{"formula": "Ca4AsPO", "sg": "I4mm, tetragonal", "case": "at 300 K", "xc": "DFT (r2SCAN)", "median free path (heat carriers) [nm]": 20, "median speed (heat carriers) [km/s]": 3.4, "median lifetime (heat carriers) [ps]": 5.1}
{"formula": "ScNbO4 (scandium orthoniobate)", "sg": "I41/a, tetragonal", "xc": "DFT (r2SCAN)", "highest phonon frequency [cm-1]": 831, "highest longitudinal phonon frequency at gamma [cm-1]": 831, "mean phonon frequency [cm-1]": 379, "Debye temperature of the mean phonon frequency [K]": 726, "widest phonon gap [cm-1]": 31, "zero point energy [meV/atom]": 70.4}
{"formula": "Hf6Al2N", "sg": "Fm-3m, cubic", "xc": "PBEsol + spin-orbit coupling", "superconducting temperature at other mu star (0.10) [K]": 5.0, "superconducting temperature at other mu star (0.16) [K]": 2.7}
{"formula": "L12 Cu3Al", "case": "at 600 K", "xc": "DFT (r2SCAN)", "remark": "metallic, and in good metals electrons carry most of the heat; by r2SCAN, their part is 180 W/(m K) at 300 K; the lattice part leaves out scattering by electrons, so may be too high", "lattice thermal conductivity [W/(m K)]": 3.8, "isotopically pure lattice thermal conductivity [W/(m K)]": 3.8, "lattice thermal conductivity in 100 nm grains [W/(m K)]": 3.4, "lattice thermal diffusivity [mm²/s]": 1.1, "isochoric heat capacity [MJ/(m³ K)]": 3.37, "heat capacity weighted anharmonic linewidth percent of frequency": 5.4}
{"formula": "NaAu(SO4)2", "sg": "P21/c, monoclinic", "xc": "DFT (r2SCAN)", "rms displacement at 298 K (Na, a) [Å]": 0.257, "rms displacement at 298 K (Na, b) [Å]": 0.210, "rms displacement at 298 K (Na, c) [Å]": 0.146, "rms displacement at 298 K (Au, a) [Å]": 0.089, "rms displacement at 298 K (Au, b) [Å]": 0.135, "rms displacement at 298 K (Au, c) [Å]": 0.115}
{"formula": "BaMg5Sb4", "sg": "P-3m1", "case": "electrons", "xc": "r²SCAN + spin-orbit coupling", "remark": "The undoped crystal's own electrons and holes change the coefficient by 10 μV/K or more up to 10¹⁸ per cm³ at 600 K and up to 10¹⁹ at 900 K, and the second set's often at heavier doping and lower temperature too. Those values hang on the gap, and on giving electrons and holes the same relaxation time. r2SCAN usually makes a gap too narrow. HSE06 gives these bands a gap of 0.65 eV", "Seebeck coefficient at 900 K (doping 1e+18 per cm³) [μV/K]": -277, "Seebeck coefficient at 900 K (doping 1e+19 per cm³) [μV/K]": -408, "Seebeck coefficient at 900 K (doping 1e+20 per cm³) [μV/K]": -236, "Seebeck coefficient at 900 K (doping 1e+21 per cm³) [μV/K]": -82}
{"formula": "ZnGa2Te2Se2", "sg": "C2, monoclinic", "xc": "r²SCAN+rVV10 and r²SCAN", "elastic constant (C44) [GPa]": 35.0, "elastic constant (C55) [GPa]": 16.5, "elastic constant (C66) [GPa]": 32.8, "elastic constant (C15) [GPa]": -1.6, "elastic constant (C25) [GPa]": -0.1, "elastic constant (C35) [GPa]": -0.1}
{"formula": "ZrSe2S", "sg": "P21/m, monoclinic", "xc": "r²SCAN+rVV10 and r²SCAN", "mean longitudinal polar phonon [meV]": 28}